Computed values

## wurtzite GaN, hydrogen-vacancy pair (H(i)–Va(Ga)), charge +1, spin 3/2, about Cs symmetry, nucleus: N with 3 Ga at 1.94 to 1.95 Å, with the most spin, mean of 3 alike
DD-PBE0 on HSE06 geometries results
remark: a state with opposed spins is lower; the ground state is unsure
isotropic ¹⁴N hyperfine coupling a: 9.78 MHz
axial ¹⁴N hyperfine coupling b (A∥ = a + 2b): 12.7 MHz
quadrupole coupling eQVzz/h of ¹⁴N: 4.40 MHz
net spin on the atom (in its Voronoi cell): 0.837 electrons

## an isolated pair of neutral Zn and Os atoms, lowest electronic state found, relative to the separate atoms
scalar-relativistic ωB97M-V results
remark: not checked against measurements
interaction energy (0.35 Å apart): 7954.2 eV
interaction energy (0.4 Å apart): 5384.6 eV
interaction energy (0.45 Å apart): 3778.1 eV
interaction energy (0.5 Å apart): 2716.6 eV
interaction energy (0.6 Å apart): 1436.6 eV
interaction energy (0.7 Å apart): 780.5 eV

## titanium nitride (TiN) [Fm-3m], (335) slab, unreconstructed, vicinal to N-ended (111), lowest-energy edge termination in PBEsol at midway chemical potentials, whose least coordinated atom is N with 3 neighbours, with 0.33 fewer N atoms per period than the crystal and its terraces would have
DFT-PBEsol results
remark: not checked against measurements
work function: 5.73 eV
measured: TiN (Fm-3m): work function 4.7 eV

## reaction 4 Cu(s) + O2(g) → 2 Cu2O(s)
optB88-vdW//rev-vdW-DF2 results
remark: not checked against measurements
electronic reaction energy: -3.21 eV
reaction free energy with each gas at 1 bar (200 °C): -2.47 eV
reaction free energy with each gas at 1 bar (300 °C): -2.33 eV
reaction free energy with each gas at 1 bar (400 °C): -2.18 eV

## free-standing (001) slab of polar orthorhombic (Pca21) HfO2 with 6 cation layers, polar axis c, with 2 HCl taken up on each face per 26 Å² cell, faces named by its polarization as cut
r²SCAN+rVV10 results
remark: not checked against measurements; the film left that phase as it relaxed, and what it became depends on the search; rough, as the bare film leaves this phase
energy change from the bare film (per HCl taken up, negative if favorable): -1.604 eV

## decomposition of chemisorbed or physisorbed AlCl2 to surface-bound AlCl and Cl on Al/Co-terminated CoAl(110)
RPBE//rev-vdW-DF2 results
remark: this method puts whole depositions too far uphill
reaction energy (each species adsorbed separately): -0.22 eV

## ferroelectric o-phase (Pca21) Hf0.5Zr0.5O2 (001) layer between two grounded Mo (110) contacts, 8 cation planes thick, ordered alloy, bcc Mo strained to fit the film, abrupt single-domain model, polarization counted from cubic fluorite, with 1/6 O added for each outermost cation at its top interface, polarized away from the top interface
LDA on r²SCAN+rVV10 geometries results
remark: the same calculation in HSE06 missed its lab check
electron barrier (interface that the polarization points away from): 1.17 eV
electron barrier (interface that the polarization points toward): 1.24 eV
hole barrier (interface that the polarization points away from): 2.81 eV
hole barrier (interface that the polarization points toward): 2.74 eV

## sinoite (Si2ON2), potassium dopant on a silicon site (K(Si))
r²SCAN with HSE06 band edges results
remark: an unsure finite-size correction; such peaks were too low in GaN
emission peak if radiative (hole capture at charge -3): 3.08 eV

## H/Si(111) at 1 ML coverage (one H atop each surface Si), band of the Si-H stretch of SiH bonded to three Si (the lower in wavenumber of 2 such; one mode per cell) at the reacting site after the step Si-H* + SiMe3(NMe2) → Si-SiMe3* + HNMe2, 1.2 nm² cell
r²SCAN+rVV10 results
remark: the product may have lower forms
mean length of the stretching bonds: 1.497 Å
Cartesian force constant between the bond's two atoms (along the bond): 15.6 eV/Å²

## methylated a-SiO2 slab modeling SiOCH, bearing 2.8 Si-CH3 groups and 1.4 OH groups per nm², reaction benzotriazole → C6H4N3* + H* (by N-H scission, opening one of the surface's Si-O bonds), 1.45 nm² cell
rev-vdW-DF2//r²SCAN+rVV10 results
remark: not checked against measurements; one patch of a glass that a learned potential made; the slab may have a lower form
reaction energy (from the separated reactants to the adsorbed products): 0.90 eV

## amorphous gallium zinc oxide with an atomic Ga:Zn ratio of 5:1, O atom (bonded to 3 Ga; 2.91 Å from the defect) at interstitial H (charge +1; as a hydroxyl; nearest metals Ga at 2.4 Å, Zn at 2.4 Å, Ga at 2.6 Å, Ga at 3.1 Å and Ga at 3.2 Å)
DFT-r2SCAN results
remark: such values missed their lab check; a learned potential made the glass
quadrupole coupling C_Q of ¹⁷O: 5.85 MHz
field-gradient asymmetry η: 0.20

## indium gallium zinc oxide (InGaZnO4) [P2/m], oxygen-hydrogen pair (O(i)–H(i)), Ga and Zn ordered in rows, charge -1, C1 but nearly Cs symmetry, local vibrational mode: the 3rd highest of 4 found about its light atoms
PBEsol at r²SCAN's lattice results
remark: its lab check passed, but had no case like this; the defect has a further local mode, which wasn't calculated
harmonic wavenumber: 783 cm-1